Calculated properties

Q: What does r2SCAN give for Mg8Zn2Ga in C2/m?
A: The ρλ figure of merit along the worst transport axis is 14.7 ×10⁻¹⁶ Ω m².

Task: estimate the r2SCAN result for La2RuAgZn in P2_1/m.
Answer: ρλ figure of merit along the worst transport axis 27.3 ×10⁻¹⁶ Ω m²